1. FeSi₇H₆ (P-43m): r2SCAN shear modulus 65 GPa, Young's modulus 161 GPa
2. Re₇OsAl₈Si₈ (I4mm): r2SCAN shear modulus 167 GPa, Young's modulus 402 GPa
3. Sr₂NiPdB₂N₂ (P-4m2): PBEsol shear modulus 60 GPa, Young's modulus 155 GPa
4. LiTi₂O₄ spinel: r2SCAN shear modulus 74 GPa, Young's modulus 189 GPa